DFT results

At the HSE06 level, a complex of added hydrogen and a trivalent silicon center (back-bonded to three C) near the interface in SiO2-covered 4H-SiC(1-100) (depth 0.4 Å in 4H-SiC, interface 2) (remark: one site in one model; the defect moves or rebonds away from this site) shows a net spin magnetic moment in charge state +1 of 1 μB and a maximum on-site spin moment from Hirshfeld partitioning, on C, charge state +1 of 0.59 μB. At the HSE06 level, an O vacancy with added H and OH near the interface of amorphous SiO2 on amorphous InGaZnO4 (model 2) (1.7 Å into the amorphous SiO2 from interface 1) (remark: one site in one model) shows a net spin magnetic moment in charge state 0 of 0.00 μB.